First-principles data

formula & space group & case & theory & remark & result \\
\hline
sublimation Sn(Me)3(OH)(s) → Sn(Me)3(OH)(g) & - & chain structure, space group P21, an ordered model of a disordered crystal & r2SCAN+rVV10//rev-vdW-DF2 & the same calculation in rev-vdW-DF2 missed its lab check on differences between like compounds & electronic sublimation energy (no vibrational corrections) 106.7 kJ/mol; Δ$_{sub}$H at 298 K 98.8 kJ/mol \\
TiN(100) (clean surface) & - & reaction [C5H7O2]* + RuO4 → [C5H7O2]O2RuO2* at a full inhibitor layer of acetylacetone (enol) (bound by Hacac → C5H7O2* + ½ H2; 3.4 per nm²), in-plane cell area 1.78 nm² & r2SCAN+rVV10 & - & shorter active C-O distance in the transition state 1.44 Å; longer of the two reacting C-O distances at the TS 1.91 Å \\
initially clean NiAl(110) after adsorption of 4.3 I atoms per nm² & - & 0.92 nm² slab cell & r2SCAN+rVV10 & - & mean Bader charge (added I bonded to 1 Al and 2 Ni) -0.45 e; mean I-Ni bond length (added I bonded to 1 Al and 2 Ni) 2.652 Å; mean I-Al bond length (added I bonded to 1 Al and 2 Ni) 2.876 Å \\
first transition state in the aqueous cleavage of the Si-O bond of Si(OH)2-O in the ring Si(OH)2O(SiH2O)2 (a cluster model of strained SiO2) by water & - & 3 further explicit waters, in pure water, associative path; at this point: Si-O forms & B3LYP-D4/C-PCM & - & Si–O distance to the leaving group 1.648 Å; magnitude of the imaginary vibrational frequency 97 1/cm; interatomic distance r(Si-O) for the developing bond 2.237 Å; forming bond–leaving group bond angle 83 degrees \\
a free-standing (111) film of 5 cation layers cut from polar orthorhombic (Pca21) Hf0.5Zr0.5O2 & - & polar axis c, Hf and Zr in alternate planes, with 1 H2O taken up on each face per 45 Å² cell & one-shot HSE06 on r2SCAN+rVV10 orbitals and geometries & not checked against measurements; sensitive to the arrangement of H; the k-mesh can miss a band edge & electron affinity (EA) based on the bulk conduction band edge, on the face with positive polarisation charge 1.38 eV; χ (bulk CBM, P⁻ surface) 3.12 eV \\
Ru & P63/mmc & Ta on Ru's site at the coherent twin boundary on (10-11) & PBEsol on r2SCAN geometries & not checked against measurements; the reference site may not be converged & segregation energy at the smaller site in the fault plane (negative = bound) 0.210 eV; segregation energy at the lowest-energy site near the fault (negative = bound) -0.389 eV \\
pristine C54-TiSi$_{2}$(001) & - & bis(dimethylamino)dimethylsilane adsorbed, in-plane cell area 1.57 nm² & optB88-vdW//r2SCAN+rVV10 & not checked against measurements; the slab has a lower form & adsorption energy for molecular (undissociated) adsorption, negative if favourable -1.32 eV \\
the reaction cyclo[C(O)CCHCH2CCHCHCH2]* + O* → cyclo[C(O)CCHCHCCHCHCH2]* + OH* on Rh(211) & - & - & harmonic transition-state theory on optB88-vdW//rev-vdW-DF2 & the same calculation in rev-vdW-DF2 missed its lab check on barriers & log10 k$_{fwd}$ (s⁻¹ per site, unit coverages) at 200 °C 1.2; log10 k$_{fwd}$ (s⁻¹ per site, unit coverages) at 300 °C 3.2; log10 k$_{fwd}$ (s⁻¹ per site, unit coverages) at 400 °C 4.6; log10 of the reverse rate constant in s⁻¹ at 300 °C, per site at unit coverages -0.5 \\
the gas-phase ligand exchange Si(OCH3)4 + Si2H6 → SiH(OCH3)3 + CH3OSiH2SiH3 & - & - & transition-state theory with Eckart tunneling on ωB97M-V//ωB97X-D3(BJ) & not checked against measurements & log10 of the fraction of collisions leading to reaction at 100 °C (high-pressure limit) -21.7; log10 of the fraction of collisions leading to reaction at 200 °C (high-pressure limit) -18.3; log10 of the fraction of collisions leading to reaction at 300 °C (high-pressure limit) -16.2; log10 of the fraction of collisions leading to reaction at 400 °C (high-pressure limit) -14.6 \\
MoClBr⁺ + O + 2e⁻ channel in electron ionization of gaseous MoOClBr & - & - & B2GP-PLYP-D3(BJ)//ωB97X-D3(BJ) & not checked against measurements & thermodynamic threshold energy at 0 K 15.32 eV \\
gaseous Nb(NtBu)(NEt2) & - & name: (tert-butylimido)(diethylamido)niobium & binary-encounter-Bethe (BEB) theory on Hartree-Fock orbitals with an ωB97M-V threshold & not checked against measurements; Hartree-Fock's electronic state may differ from DFT's; a ground state's spin is unsure & electron-impact TICS at 8 eV 0.504 Å²; electron-impact TICS at 10 eV 1.30 Å²; electron-impact TICS at 12 eV 2.53 Å²; electron-impact TICS at 15 eV 5.31 Å²; electron-impact TICS at 20 eV 11.9 Å²; electron-impact TICS at 30 eV 21.4 Å² \\
amorphous InGaZnO4 of low density (4.75 g/cm³) & - & O atom (bonded to 1 In, 1 Ga and 1 Zn; 2.98 Å from the defect) at an O vacancy holding one H (charge +1; as H on metal; the missing O was bonded to 1 In and 3 Zn; nearest metals Zn at 1.9 Å, In at 1.9 Å, Zn at 2.0 Å, Zn at 3.1 Å and Zn at 3.2 Å) & DFT-r2SCAN & not checked against measurements; a learned potential made the glass; without the cell's charged background, about 0.2 eV higher per unit of positive charge; with the core hole its sign may differ & initial-state O 1s core-level binding energy shift relative to the O average in the defect-free film 0.15 eV; O 1s binding energy shift in the initial-state approximation, relative to the same atom without the defect 0.04 eV \\
SiFI2 on CsCl-type RuSi(110) terminated by both Ru and Si & - & - & rev-vdW-DF2 & - & adsorbate net charge from Bader charge analysis 0.03 e; work function change upon adsorption at one adsorbate per 0.97 nm² -0.14 eV; highest unscaled harmonic adsorbate frequency ω$_{max}$ 831 1/cm \\
indium zinc oxide (amorphous, 1 In per 2 Zn) & - & H atom (neighbours Zn at 1.70 Å (which has 4 O), In at 1.96 Å (4 O); nearest O at 2.17 and 2.39 Å) at interstitial H (charge 0; as H on metal; nearest metals Zn at 1.7 Å, In at 2.0 Å, Zn at 2.3 Å, In at 2.8 Å and In at 2.9 Å) & HSE06 on r2SCAN geometries & a learned potential made the glass; the structure isn't a minimum in HSE06; this form is never the stable one in HSE06 & s-orbital spin population in the atom's PAW sphere 0.179 electrons \\
surface reaction CH$_{3}$OH_ads → CH$_{3}$O_ads + H_ads on single-crystal Mo(111) & - & - & r2SCAN+rVV10//rev-vdW-DF2 & not checked against measurements & reaction energy at infinite separation of the adsorbed species -1.26 eV \\
(10$\bar{1}$0) slab in vacuum with 3 cation layers cleaved from bulk wurtzite ZnO (space group P6_3mc) & - & nothing adsorbed on either face & r2SCAN+rVV10 & not checked against measurements; the k-mesh can miss a band edge & IP (average of both sides) 5.92 eV; electron affinity E$_{vac}$ − E$_{C}$ (avg. of both sides) 4.57 eV; computed band gap E$_{g}$ (counting any surface states) 1.4 eV \\
Si(110), with one H on each top Si atom & - & etch step (*Si)(*SiH)2SiH + HF(g) + HF(g) → (*Si)(*SiH)2SiF + HF(g) + H2(g) (HF replacing H, with a second HF as the proton's relay), 1.25 nm² cell & HSE06-D3(BJ)//r2SCAN+rVV10 & not checked against measurements & coadsorption energy E$_{coads}$ of both reactant molecules (negative = bound) -0.47 eV; overall reaction energy (isolated reactants to isolated products) -0.82 eV; reaction energy ΔE$_{r}$ (free reactants to adsorbed products, desorption excluded) -1.15 eV; desorption energy E$_{des}$ of both gas-phase products 0.33 eV \\
the gas-phase dissociative electron attachment e⁻ + LaH2(NH2) → LaH(NH2) + H⁻ & - & - & r2SCAN-D4//ωB97X-D3(BJ) & not checked against measurements & thermodynamic threshold energy at 0 K 2.17 eV \\
isolated neutral H–Rb atom pair & - & different orbitals for different spins, lowest state found & scalar-relativistic r2SCAN & - & expectation value of the S² operator with the atoms 0.25 Å apart 0.00; expectation value of the S² operator with the atoms 0.3 Å apart 0.00; expectation value of the S² operator with the atoms 0.35 Å apart 0.00; expectation value of the S² operator with the atoms 0.4 Å apart 0.00; expectation value of the S² operator with the atoms 0.45 Å apart 0.00; expectation value of the S² operator with the atoms 0.5 Å apart 0.00 \\
amorphous HfO$_{2}$ film surface with an areal OH density of 6.7/nm² & - & (1,3-cyclohexadiene)(p-cymene)ruthenium adsorbed, in-plane cell area 1.19 nm², pressure of the gas 10 Pa & transition-state theory on r2SCAN+rVV10 & not checked against measurements; one patch of a glass that a learned potential made & log10(θ) at adsorption-desorption equilibrium for the intact molecule, 250 °C, reactions ignored -1.6 \\
β-Si$_{3}$N$_{4}$ & P6$_{3}$/m & Ti$_{\mathrm{Si}}$–v$_{\mathrm{N}}$ complex, charge -2, spin 1/2, on the N site with 3 Si at a mean 1.74 Å, about Cs symmetry, nucleus: Si with 4 N at 1.68 to 1.75 Å, 3.29 Å from the atom with the most spin & r2SCAN on HSE06 geometries & the isotropic part lacks core polarization & ²⁹Si isotropic hyperfine coupling constant -30.9 MHz; silicon-29 dipolar hyperfine coupling constant (A∥ − A$_{iso}$)/2 -1.65 MHz \\
0.25 ML O(fcc)/Ir(111)-(2×2) & - & C atom (in C4H12NSi; bonded to 3 H and N; one of 2 alike) of reacted SiMe3(NMe2) (split into C4H12NSi (on Ir and O) and CH3 (on O)), areal coverage of 0.98 per square nanometer & r2SCAN ΔSCF on r2SCAN+rVV10 geometries & not checked against measurements; other products may be lower & C 1s binding energy plus the adsorbate-free surface's work function, minus the 1s binding energy of C bonded to 3 H and one N in gas-phase Me3SiNMe2 -0.24 eV; initial-state C 1s CLS (ref.: C bonded to 3 H and N in gas-phase DMATMS, work function Φ of the adsorbate-free surface added) 2.02 eV; final-state contribution to the C 1s core-level shift relative to C bonded to 3 H and N in gas-phase SiMe3(NMe2) (work function of the adsorbate-free surface added) -2.26 eV \\
gaseous Ru(acac)(CO)⁻ & - & triplet, anion of: (acetylacetonato)(carbonyl)ruthenium & ωB97X-D3(BJ) & a ground state's spin is unsure & Hirshfeld charge q(Ru) 0.01 e; Hirshfeld charge on the acac ligand -0.55 e; Hirshfeld charge of the carbonyl ligand -0.46 e; Hirshfeld N$_{α}$ − N$_{β}$ for the Ru atom 1.91; Hirshfeld spin population on the acetylacetonato ligand 0.10; Hirshfeld spin population of the CO ligand -0.02 \\
N dangling bond (backed by two Si) near the interface of nitrided SiO2 on Si0.75Ge0.25(110) strained to Si & - & 0.3 Å into the amorphous SiO2 from interface 2, total charge +1, reaction: N-H → bare N + H in a nearby bond & HISS & one path at one site in one model; the atom ends bonded to another, not bare; the bonds that change differ from those named; a carrier stays in the bands, so the reacting atoms have another charge; not checked against measurements & reverse barrier 2.69 eV; energy change of the reaction (products minus reactants) 0.80 eV \\
gas-phase dissociative ionization e⁻ + TaCl3(OiPr) → TaCl3 + OiPr⁺ (rearranged) + 2 e⁻ & - & - & r2SCAN-D4//ωB97X-D3(BJ) & not checked against measurements; a ground state's spin is unsure & thermodynamic threshold energy at 0 K 10.25 eV \\
an isolated pair of neutral Al and Ca atoms & - & lowest electronic state found, relative to the separate atoms & scalar-relativistic Hartree-Fock & not checked against measurements & interatomic potential at 0.15 Å 9331.6 eV; interatomic potential at 0.2 Å 5365.8 eV; interatomic potential at 0.25 Å 3375.5 eV; interatomic potential at 0.3 Å 2297.3 eV; interatomic potential at 0.35 Å 1662.4 eV; interatomic potential at 0.4 Å 1191.7 eV \\
the aqueous equilibrium [Fe(H2O)6]³⁺ + C6H5O3⁻ ⇌ [Fe(C6H5O3)(H2O)4]²⁺ + 2 H2O & - & ligand, in any protonation state: maltolate & r2SCAN-D4/SMD//B3LYP-D4 with no outer waters & the same calculation in ωB97M-V/SMD missed its lab check; the method's mean absolute error on like measurements is 8.8 log units & log10 of the association constant at 25 °C 31.7 \\
fluorinated α-Al2O3(1-102), with 8.2 terminal F and 8.2 bridging F per nm² & - & surface Al atom (bonded to 5 O and F; 3.2 Å below the surface's top heavy atom; one of 10 alike) & HSE06 ΔSCF on r2SCAN+rVV10 geometries & its lab check passed, but had no case like this; the surface is metastable, as it has a lower form; its calibration, in a metal, may not carry over & Al 2p3/2 binding energy (referenced to the vacuum level, calibrated to one measured line) 84.69 eV \\
amorphous In-Ga-Zn oxide (In:Ga:Zn = 4:2:3) & - & O atom (bonded to 2 In and 2 Ga at 1.84 to 2.43 Å), defect-free, quenched sample 5 & DFT-r2SCAN & such values missed their lab check; a learned potential made the glass & ¹⁷O C_Q -2.59 MHz; EFG tensor asymmetry 0.62 \\
NH$_{2}$/H-terminated AlN(10$\bar{1}$0) (one NH$_{2}$ on each surface Al, one H on each surface N) & - & band of the antisymmetric N-H stretch of NH2 bonded to Al (one mode per cell) at the reacting site after the step N-H* + Hf(NEtMe)4 → N-Hf(NEtMe)3* + HNEtMe, 0.9 nm² per periodic cell & DFT-PBEsol & the product may have lower forms & harmonic wavenumber 3460 1/cm \\
amorphous SiO$_{2}$ network averaging 1/6 OH group per Si atom (model stoichiometry Si$_{36}$O$_{75}$H$_{6}$) & - & reaction Si-OH + NH3 → Si-NH2 + H2O of one molecule with one Si-OH bond, at one 1.61 Å bond picked as typical, with the attacked Si bonded to 4 O, and the leaving O to 1 H and 1 Si at an angle of 119° to the bond, in the product & r2SCAN+rVV10 & the glass is a bond-switching model & r(Si_attacked–N_molecule) 1.68 Å \\
first intermediate in the aqueous oxidation of the Si-Si bond of SiH2(OH)-SiH3 (a cluster model of silicon) by H2O2 & - & 3 further explicit waters, etchant at 1 mol/L, multistep oxidation; at this point: adduct & ωB97M-V/SMD//B3LYP-D4 & - & Wiberg bond order between the central Si and the leaving Si 0.92; intrinsic atomic orbital (IAO) charge on the Si center 0.90 e; IAO charge on the leaving Si 0.30 e \\